amorphous InGaZnO4 with a low mass density of 5.24 g cm⁻³, O atom (bonded to 1 In, 1 Ga and 1 Zn; to 2 In, 1 Ga and 1 Zn without the defect; 2.65 Å from the defect) at interstitial H (charge +1; as a hydroxyl; nearest metals Zn at 2.5 Å, Zn at 2.6 Å, Zn at 2.6 Å, In at 2.7 Å and In at 3.2 Å)
functional: LAK on r2SCAN geometries
remark: such values missed their lab check; a learned potential made the glass; includes a lasting rearrangement of the glass
¹⁷O quadrupole coupling C_Q (eQV_zz/h): 4.53 MHz